Compound  Space group  System  Functional  Remark  Result
NbPt2Ni  I4/mmm, no. 139  cell parameters taken from HfPt2Ni  PBEsol+SOC  -  density of states within about 0.2 eV of the Fermi level 0.521 states/eV per atom; largest spin moment on one atom 0.000 μB
Rh2Cu7  Fmmm, no. 69  cell parameters taken from Rh2Pt7  PBEsol  -  density of states within about 0.2 eV of the Fermi level 0.900 states/eV per atom
ScTiPd6  P4/mmm, no. 123  (001) biaxial strain, ε = +2%  OFR2  doubtful  density of states within about 0.2 eV of the Fermi level 0.460 states/eV per atom
ZrNb3Mo3Al  R3, no. 146  -  LDA  doubtful: the average over energy may be far from the value at the Fermi level itself, and can even change the other way  density of states within about 0.2 eV of the Fermi level 0.692 states/eV per atom
V2Ni3Pd3  Fmmm, no. 69  cell parameters taken from V2Pd3Au3  r2SCAN  doubtful  density of states within about 0.2 eV of the Fermi level 1.111 states/eV per atom; spin polarisation near the Fermi level 81.90 %; shear modulus (Hill average) 39.43 GPa; Young's modulus (Hill average) 92.22 GPa; largest spin moment on one atom 2.325 μB; Poisson's ratio (Hill average) 0.169
FeNi5  P-62m, no. 189  -  MS-B86bl  -  density of states within about 0.2 eV of the Fermi level 0.898 states/eV per atom; spin polarisation near the Fermi level -65.74 %; largest spin moment on one atom 2.959 μB
FeCo7  Fm-3m  +2% biaxial strain in the (001) plane  WC  -  density of states within about 0.2 eV of the Fermi level 1.088 states/eV per atom; spin polarisation near the Fermi level -68.92 %; largest spin moment on one atom 2.510 μB; magnetocrystalline anisotropy (positive for an easy axis) 0.013 meV/atom; magnetocrystalline anisotropy per volume (positive for an easy axis) 0.193 MJ/m³; orbital moment of the most magnetic element 0.068 μB
Zn2GaGe  Pmma, no. 51  -  LDA  -  density of states within about 0.2 eV of the Fermi level 0.332 states/eV per atom